Calculated properties

Within ωB97M-V//r2SCAN+rVV10, the reaction O-H* + MoO2Cl2 → O-MoO2Cl* + HCl at a full inhibitor layer of aniline (bound by aniline + NH2* → C6H6N* + NH3; 3.8 per nm²), less one molecule per cell, on aminated m-HfO2(001) (3.8 μ-NH2 and 3.8 μ-OH per nm²) (1.06 nm² cell) (remark: not checked against measurements; the slab has a lower form) is found to have an overall reaction energy, separated reactants to separated products of -1.05 eV.